DFT results

compound & symmetry & case & functional & remark & result \\
\hline
Hf2MnCo (001) & P4/mmm & Co-terminated, with Hf beneath & r²SCAN & - & workfunction 4.37 eV \\
β-Si3N4 & P63/m & C on Si's site next to C on Si's site & HSE06 & C_Si–C_Si(-4) may not be converged & metastable (4-/3-) level relative to the valence band maximum 3.73 eV; metastable (4-/3-) level's depth below the conduction band minimum 2.05 eV \\
BiI3-type FeCl3 (10-14) & - & Cl-terminated, with FeCl2 beneath, from the bulk band edges & HSE06 & - & ionization energy 8.72 eV \\
sodalite-type Mg4P6N12S (100) & - & terminated by a half-occupied layer of P, with 2 Mg beneath & r²SCAN & - & surface energy per unit area 2.07 J/m2 \\
X1-Y2SiO5 & - & O interstitial (O(i)) & r²SCAN with HSE06 band edges & further charges may be stable & N_unpaired (q = +2) 0.00; N_unpaired (q = +1) 1; N_unpaired (q = 0) 0.00; N_unpaired (q = -2) 0.00 \\
double perovskite Sr2DyNbO6 & - & self-trapped electron & r²SCAN & - & EST 0.33 eV; level position below the CBM 1.20 eV; distortion energy E_dist 0.87 eV \\
InxGa1−xN (x = 0.117) & P6_3mc & random alloy & r²SCAN & - & enthalpy of formation -0.57 eV per atom \\
Ba2YAg5S6 (10-1) & C2/m & Ag-terminated, with Ag beneath & r²SCAN & - & mean of the two principal surface stresses (tension positive) -0.5 N/m \\
AlZr3N2 & P63/mmc & neutral Al vacancy, Al-rich & r²SCAN & - & defect formation energy (no ionic relaxation) 3.37 eV; total moment difference (final − initial) 0.0 μB \\
Zn8TeSe7 & F-43m & neutral Zn vacancy, site 16e at 0.13 0.13 0.13, Zn-rich & r²SCAN & - & defect formation energy (no ionic relaxation) 3.45 eV \\
KBaYSi2O7 & P2_1/c & Ba vacancy (V(Ba)) & DD-RSH-CAM & - & (1+/2+) level relative to the valence band maximum 0.83 eV; (1+/2+) level's depth below the conduction band minimum 7.80 eV; (0/1+) level relative to the valence band maximum 2.01 eV; (0/1+) level's depth below the conduction band minimum 6.62 eV; (1-/0) level relative to the valence band maximum 2.23 eV; (1-/0) level's depth below the conduction band minimum 6.41 eV \\
CdAs2 (110) & I4_122 & terminated by a half-occupied layer of Cd, with 2 As beneath, from the bulk band edges & r²SCAN+rVV10 & - & electron affinity 3.80 eV \\
AcCl3 & P6_3/m & Ac interstitial (Ac(i)) & r²SCAN+rVV10 with HSE06 band edges & - & emission linewidth at 300 K for hole capture by the +2 charge state 0.42 eV \\
SrMgB2O5 & P21/c & (10-1) surface, ending in O over half a plane of B4O4, O, O and Mg, from the bulk band edges & HSE06 & - & electron affinity 1.32 eV \\
Ta2NiS5 & Cmcm & neutral Ni vacancy, Ni-rich & r²SCAN+rVV10 & - & defect formation energy (no ionic relaxation) 1.38 eV; total moment difference (final − initial) 0.0 μB \\
Ba3Au2 (0001) & R-3 & terminated by a half-occupied layer of Ba, with 3 Ba beneath & r²SCAN & - & outward relaxation of surface Ba atoms relative to the slab center 0.19 angstrom \\
CsNO3 & P31 & (10-10) surface, ending in O over O and O, from the bulk band edges & r²SCAN & - & electron affinity 2.22 eV \\
MgCd4S5 & I-4 & substitutional Ce impurity at the Cd site (Ce(Cd)) & r²SCAN+rVV10 with HSE06 band edges & further charges may be stable & (1+/2+) level relative to the valence band maximum 0.10 eV; (1+/2+) level's depth below the conduction band minimum 2.48 eV \\
CaMg5Se6 (11-1) & C2/m & Se-terminated, with 2 Mg beneath & r²SCAN & - & surface energy per unit area 0.64 J/m2 \\
2H-WS2 & - & substitutional Cl impurity at the S site (Cl(S)) & HSE06 & shallow levels aren't counted & highest stable charge state 1 e; lowest stable net charge 0 e \\
CrV3O9 (100) & C2/c & terminated by a half-occupied layer of Cr, with O beneath, from the bulk band edges & HSE06 & - & electron affinity 4.74 eV \\
palmierite-type Ba3V2O8 & - & substitutional F impurity at the O site (F(O)), site 6c at 0 0 0.33 & r²SCAN with HSE06 band edges & - & emission linewidth at 300 K for hole capture by the 0 charge state 0.75 eV \\
C8H8Cu2N8 (010) & P2_1/c & H-terminated, with H beneath, from the bulk band edges & HSE06 & - & ionization energy 4.31 eV \\
o-HfO2 & Pca2_1 & complex formed by a substitutional Ta impurity at the Hf site and a substitutional La impurity at the Hf site (Ta(Hf)–La(Hf)) & HSE06 & - & (0/1+) level relative to the valence band maximum 0.59 eV; (0/1+) level's depth below the conduction band minimum 5.50 eV; (1-/0) level relative to the valence band maximum 4.80 eV; (1-/0) level's depth below the conduction band minimum 1.29 eV; (3-/1-) level relative to the valence band maximum 5.26 eV; (3-/1-) level's depth below the conduction band minimum 0.82 eV \\